Computed values

When TiVO$_{3}$ (Pm$\bar{3}$m, #221) is calculated with PET-OMat-S (machine-learned potential) (remark: not the ground state; without LO-TO splitting), the ω$_{max}$(Γ) is 584 cm^-1.
When BeHgCdS$_{3}$ (Imm2, #44) is calculated with LDA, the electron effective mass is 0.12 mₑ.
When TaNb$_{2}$Mo$_{3}$ (P2/m, #10) ((001)-plane biaxial strain: -1.5%) is calculated with r2SCAN, the volume per atom is 17 Å³ per atom.
When MgSc$_{2}$SnN$_{4}$ (Pmm2, #25) is calculated with HSE06, the volume per atom is 13 Å³ per atom.
When HfZn$_{3}$AlGa$_{2}$ (C2/c, #15) is calculated with HSE06 (remark: doubtful: it includes the strain energy of another functional's geometry), the formation energy is -0.2 eV per atom.
We ran r2SCAN on VPt$_{4}$Ni$_{3}$Si$_{4}$ (Pm, #6) and found that its mass density is 11.92 g/cm^3, its average nearest-neighbor distance is 2.339 Å, its lattice parameter along the a axis is 5.953 Å, its lattice constant b is 3.681 Å, its unit-cell parameter c is 7.119 Å and its ∠(a, c) of the conventional cell is 90.44 °.
We ran TPSSh on PbHg$_{2}$S$_{2}$Se (Cmc2$_{1}$, #36) and found that its calculated lowest direct bandgap is 2.090 eV.
When Cu$_{2}$InGaS$_{4}$ (I$\bar{4}$2m, #121) (at 1.5 GPa) is calculated with HSE06, the lattice parameter along the a axis is 5.408 Å, the unit-cell parameter c is 10.81 Å, the mass density is 4.620 g/cm^3, the average nearest-neighbor distance is 2.315 Å, the shortest Cu nearest-neighbour distance is 2.311 Å and the first-shell Cu bond distance (max.) is 2.311 Å.